DFT results

| Formula | Symmetry | System | Functional | Remark | Substitution energy [eV] |
|---|---|---|---|---|---|
| WSeTe | #187 | Nb_W (next to 6 Te), biaxial ε_∥ = -0.5% on (0001), doping level 1/8 | r²SCAN+rVV10 | doubtful: it includes the strain energy of another functional's geometry | -1.00 |
| MoTaS3Se | #156 | As_Se, substitution level 1/4 | LDA | doubtful: it includes the strain energy of another functional's geometry | 1.53 |
| NbPt2Si3 | #26 | As_Si (next to 1 Nb, 5 Pt and 2 Si), substitution level 1/12 | PBEsol | - | 0.63 |
| Ti2CN | #59 | S_N, substitution level 1/8 | SevenNet-0 (machine-learned potential) | - | 1.58 |